We ran DFT-r2SCAN on In3WN5 (Pnma) and found that its V/N is 14.0 Å^3/atom.

We ran DFT-r2SCAN on YMn2Co (Pnma) and found that its magnetic moment is 0.00 μB/atom.